## alpha-lanthanum sulfide
a calculation of effective masses (r2SCAN on HSE06's structure, without spin-orbit coupling) results
magnitude of the exchange splitting of the conduction band edge: 0.00 eV
energy separation to the next conduction band at the CBM: 0.69 eV
closest approach in energy of the top valence band to the next lower band around the VBM: 0.00 eV
hole effective mass in the lightest direction: 0.92 m₀
hole effective mass in the heaviest direction: 1.75 m₀
energy separation between the VBM and the opposite-spin valence band edge: 0.00 eV